Calculated properties

Compound	Space group	System	Method	Remark	Result
FePTe(001) slab	P2_1/c, no. 14	5.5 Å film	EV93	-	work function Φ 4.00 eV
GeBi2S4	R-3m, no. 166	two-dimensional crystal, 1 layer	rVV10	-	energy of cleavage 0.38 J/m2
Cs3TlCd2Ti2O8	P-4, no. 81	-	DFT-LDA	doubtful	hole eff. mass (directional harmonic avg.) 2.252 mₑ
TiAl3-type VPt3	-	Cd on the vanadium site, 1 in 8	GGA-PBEsol	-	energy of substitution 1.24 eV
Pb2CN2BrCl	Cm, no. 8	-	r²SCAN	-	mean interatomic distance between chlorine and its 14 nearest neighbouring atoms 3.491 angstrom; mean interatomic distance between bromine and its 14 nearest neighbouring atoms 3.563 angstrom
Ga3P2As(001) slab	C2/m, no. 12	10.0 Å film	GGA-PBEsol	doubtful	work function Φ 4.51 eV
Hf2TaNbC4	R-3m, no. 166	neutral Hf monovacancy, 32-atom cell, from the pure elements	r²SCAN+D3(BJ)-ATM+SOC	doubtful: it includes the strain energy of another functional's geometry	formation enthalpy 6.71 eV
SrMg2PtIn(100) slab	I4mm, no. 107	10.9 Å film	r²SCAN+SOC	-	electronic density of states near the Fermi level (within about 0.2 eV) 0.520 states/eV per atom